Simulation summary

lead manganese tungsten oxide (PbMnWO₆) (space group P312, #149), using the BaMnWO₆ cell parameters | HSE06 | maximum site-projected spin moment 2.986 Bohr magnetons
C₆H₈Cl₆Cu₂N₄ (space group P-1, #2), biaxial ε_∥ = -0.8%, (001) plane | M11 (remark: not the ground state) | maximum site-projected spin moment 0.740 Bohr magnetons
Fe3Sn2Ge (space group P6/mmm), spins up-up-down | r2SCAN+SOC | maximum site-projected spin moment 2.296 Bohr magnetons | max. abs. orbital moment on a single atom 0.053 Bohr magnetons
Au₂Co₂O₆Te (space group C2/m, #12), using the Ag₂Co₂TeO₆ cell parameters | OFR2 | maximum site-projected spin moment 2.586 Bohr magnetons
CsVCl3 (space group P63/mmc), +1.5% biaxial strain in the (0001) plane | HSE06 (remark: doubtful: the run may have ended in a false, metastable or unconverged electronic or spin state) | maximum site-projected spin moment 2.095 Bohr magnetons [measured: unstrained CsVCl3 (CsNiCl3 type, P63/mmc): ordered moment = 1.9 μB (single crystal, for V, extrapolated to 0 K)]
ClNU (space group P4/nmm, #129), [001] axis strained by +3%, remaining dimensions unchanged | HSE06 | maximum site-projected spin moment 1.579 Bohr magnetons
trirutile O₆Ta₂V, biaxial ε_∥ = +1%, (001) plane | r2SCANh (remark: not the ground state) | maximum site-projected spin moment 2.511 Bohr magnetons | median optical transition energy 6.215 eV
Fe6Ga2N (space group P4/mmm), +2.4% biaxial strain in the (001) plane, other dimensions held | HSE06 | maximum site-projected spin moment 2.898 Bohr magnetons
Sr2LaRuO6 (space group P-1), on the lattice of Ba2LaRuO6 | HLE17 | maximum site-projected spin moment 2.181 Bohr magnetons
magnesium manganese selenide (MgMnSe₂) (space group P-4m2, #115), at a pressure of 3 GPa | LDA | maximum site-projected spin moment 4.358 Bohr magnetons
L12 CoPt₃, uniaxial [110] strain of -1.5% | BEEF-vdW | maximum site-projected spin moment 2.030 Bohr magnetons | uniaxial stress (+ tensile, − compressive) -3.978 GPa [measured: unstrained CoPt3 (L1_2 ordered, Pm-3m): ordered moment = 1.64 μB (for Co, bulk, chemically ordered, polarized neutron scattering)]
calcium iron oxide (CaFe₃O₄) (space group Pm-3m, #221), ferromagnetic alignment | HSEsol | maximum site-projected spin moment 3.528 Bohr magnetons